Computed values

PdCaF6 (space group P-31c, #163); r2SCAN meta-GGA; r2SCAN E_g w/o SOC 2.59 eV
InZn2Sc6 (space group Immm, #71); r2SCAN meta-GGA; distance between nearest zinc atoms 2.41 Å; nearest-neighbour bond length d(Sc–Zn) 2.65 Å; nearest-neighbour bond length d(Sc–In) 3.00 Å